First-principles data

crystal & space group & functional & formation energy referenced to the C2/c phases of CsGaS$_{2}$ and RbGaS$_{2}$ [meV atom⁻¹] \\
\hline
CsRbGa$_{2}$S$_{4}$ & C2 & PBE & 3.685 \\